Computed values

Ge3Si (Pmma) | GGA-PBEsol | formation energy 0.02 eV per atom
Sn5Se4Te (R-3m) | r²SCAN | formation energy -0.38 eV per atom
fluorite-type SnO2 | LDA | formation energy -1.62 eV per atom; vs measured: SnO2 (P42/mnm): formation enthalpy -582.96 kJ/mol
Mn5Ge (P-3m1) | LDA (remark: doubtful) | formation energy -0.02 eV per atom
ZrSc4Ag (P4/mmm) | MACE-MPA-0 (machine-learned potential) | formation energy -0.06 eV per atom
RhBaAsO6 (P312) | LDA | formation energy -1.74 eV per atom
NbGaO4 (C2/m) | HSE (remark: doubtful: it includes the strain energy of another functional's geometry) | formation energy -2.49 eV per atom
AuYS2 (P2/m) | r²SCAN | formation energy -1.44 eV per atom
Mg4SiGeO8 (F-43m) | r2SCAN+D3(BJ) (remark: doubtful: it includes the strain energy of another functional's geometry) | formation energy -2.85 eV per atom
AlMo4TiC2 (P-6m2) | GGA-PBEsol | formation energy -0.17 eV per atom
MoO3 (P-421m) | r2SCAN+rVV10 | formation energy -2.08 eV per atom; vs measured: MoO3 (Pnma): formation enthalpy -770 kJ/mol (298 K)
In2AgCuS4 (I-4) | PET-OMAD-S (machine-learned potential) | formation energy -0.47 eV per atom